Simulation summary

We ran rVV10 on Ge3La2S6 (R3m) and found that its elastic constant C33 is 39.78 GPa, its elastic constant C44 is 14.65 GPa and its Poisson's ratio (Hill average) is 0.286.
We ran DFT (PBEsol) on La₂Pd₂O₅ (P4₂/m) (+4.5% shear deformation between [001] and [110]) and found that its lowest optical phonon at the zone centre (negative if imaginary) is 93.79 cm⁻¹, its mean electronic relative permittivity is 7.490 and its long-wavelength refractive index (mean over directions) is 2.737.
We ran optB88-vdW on LaPdGaSi (R3m) and found that its volume is 21 Å³ per atom.
When TiSn₂S₄Se₂ (P-3m1) is calculated with vdW-DF-cx, the computed band gap is 0.3 eV.
We ran DFT (LDA) on ordered W₀.₄Mo₀.₆C (P-6m2) and found that its energy of formation is -0.2 eV per atom.
We ran PET-OMAD-S+D3(BJ) (machine-learned potential) on Ag₂HfCl₆ (P-31m) and found that its bulk modulus is 22 GPa.
We ran DFT (r2SCAN) on Al₂GaAsP₂ (I-4m2) and found that its volume is 21 Å³ per atom.
We ran AM05 on ZnSnSb₂ (R3m) (remark: doubtful: it includes the strain energy of another functional's geometry) and found that its energy of formation is 0.0 eV per atom.
When ScInGa2N4 (I-4) (on the lattice of YInGa2N4) is calculated with DFT (r2SCAN), the static permittivity is 12.
We ran PET-MAD-S 1.6+D3(BJ) (machine-learned potential) on Cs₂TeN₂ (R-3m) and found that its lowest optical phonon at the zone centre (negative if imaginary) is 59.33 cm⁻¹.
We ran DFT (LDA) on V2ZrS5Te (P3m1) and found that its net moment is 0.1 μB per atom.
When SrPbSO6 (P312) is calculated with BEEF-vdW, the computed band gap is 1.3 eV.
When Cs₂HgSnS₄ (C2) is calculated with DFT (r2SCAN), the lowest optical phonon at the zone centre (negative if imaginary) is 34.15 cm⁻¹, the mean electronic relative permittivity is 4.470 and the long-wavelength refractive index (mean over directions) is 2.114.
When HfSnS2Se2 (Cm) is calculated with rVV10, the lowest optical phonon at the zone centre (negative if imaginary) is 43.08 cm⁻¹.
We ran DFT (LDA) on ordered AlP₀.₅As₀.₅ (P-4m2) and found that its computed smallest direct gap is 1.343 eV.
We ran DFT (r2SCAN) on Ti3C2Ge (P63/mmc) and found that its energy of formation is -1.0 eV per atom.
When BaMgCu₂ (R-3m) is calculated with PET-OMat-S (machine-learned potential), the volume is 25 Å³ per atom.
When GaAlNP (P3m1) is calculated with MACE-MPA-0+D3(BJ) (machine-learned potential) (remark: without LO-TO splitting), the top optical phonon is 602 cm⁻¹.
We ran rev-vdW-DF2 on LaPt2Al2 (I4/mmm) (remark: doubtful: it includes the strain energy of another functional's geometry) and found that its energy of formation is -1.1 eV per atom.
We ran r2SCAN+D3(BJ) on SiGeS2Se2 (P21) and found that its computed band gap is 2.4 eV.
We ran DFT (r2SCAN) on ordered GaAs₀.₇₅Sb₀.₂₅ (P-4m2) and found that its volume is 24 Å³ per atom.
When MgY2SiN4 (I-42m) is calculated with DFT (r2SCAN), the volume is 14 Å³ per atom.
When HfV2Rh9 (P-3m1) (+1.6% biaxial strain in the (0001) plane) is calculated with DFT (r2SCAN), the lattice constant a is 5.495 Å, the lattice constant c is 6.559 Å, the density is 11.68 g/cm³, the mean distance to the nearest neighbour is 2.664 Å, the shortest distance from V to its first shell of neighbours is 2.656 Å and the longest distance from V to its first shell of neighbours is 2.749 Å.
When Mo3N (P6322) is calculated with DFT (r2SCAN), the density is 9.545 g/cm³, the mean distance to the nearest neighbour is 2.078 Å, the lattice constant a is 5.058 Å, the lattice constant c is 4.740 Å and the mean distance from the Mo site to its 2 nearest neighbours is 2.078 Å.
When HfNb₂O₇ (Pa-3) (at the lattice parameters of HfV₂O₇) is calculated with DFT (r2SCAN), the mean electronic relative permittivity is 3.454, the long-wavelength refractive index (mean over directions) is 1.859 and the birefringence (extraordinary less ordinary index) is 0.000.
We ran PET-OMat-S (machine-learned potential) on ordered In₀.₂Al₀.₈N (R3m) (remark: without LO-TO splitting) and found that its top optical phonon is 834 cm⁻¹.
When Ra₃SrO₄ (Cmmm) is calculated with DD-RSH-CAM, the computed smallest direct gap is 4.380 eV.
We ran DFT (PBEsol) on Ni₂As (Fm-3m) and found that its elastic constant C44 is 63.36 GPa, its Drude plasma energy (mean over directions) is 6.265 eV, its resistivity times mean free path, ρλ (mean over directions) is 6.343 10⁻¹⁶ Ω m² and its Poisson's ratio (Hill average) is 0.418.
When La2NiSn3 (Pmm2) is calculated with BEEF-vdW, the density of states within about 0.2 eV of the Fermi level is 0.533 states/eV per atom.
We ran hybrid DFT (HSE06) on ordered RbLiTe₀.₅Se₀.₅ (Imma) and found that its volume is 30 Å³ per atom.
We ran DFT (r2SCAN) on InB₃SbAs₃ (Pm) and found that its mean distance from the B site to its 4 nearest neighbours is 2.201 Å.
When ordered FeSn₀.₅Si₁.₅ (I4mm) is calculated with DFT (PBEsol), the density of states within about 0.4 eV of the Fermi level is 0.497 states/eV per atom, the spin polarisation near the Fermi level is 14.67 %, the shear modulus (Hill average) is 93.53 GPa, the Young's modulus (Hill average) is 234.8 GPa, the highest zone-centre vibration of the computed cell is 476.6 cm⁻¹ and the largest spin moment on one atom is 0.146 μB.